First-principles data

Calculations on WCoNi2 (Pmmn) with DFT-r2SCAN yield a highest magnetic moment on any atom of 1.34 μ_B, a spontaneous magnetization of 0.00 T, a Fermi-level spin polarization magnitude of 0.00 % and an energy of the lowest non-ferromagnetic order relative to the ferromagnetic state of -71 meV per magnetic atom. Calculations on KSr5Ti4TaVN12 (P4mm, #99) with DFT-r2SCAN yield a highest magnetic moment on any atom of 0.43 μ_B, a spontaneous magnetization of 0.00 T, a Fermi-level spin polarization magnitude of 0.00 % and an energy of the lowest non-ferromagnetic order relative to the ferromagnetic state of -50 meV per magnetic atom. Calculations on La2MnIrN4 (Cmmm) with DFT-r2SCAN yield a highest magnetic moment on any atom of 2.79 μ_B, a spontaneous magnetization of 0.00 T, a Fermi-level spin polarization magnitude of 0.00 % and an energy of the lowest non-ferromagnetic order relative to the ferromagnetic state of -120 meV per magnetic atom. Calculations on Ba3Sr13Al8Ru8O48 (R3m) with DFT-r2SCAN yield a highest magnetic moment on any atom of 1.49 μ_B, a spontaneous magnetization of 0.00 T and an energy of the lowest non-ferromagnetic order relative to the ferromagnetic state of -77 meV per magnetic atom.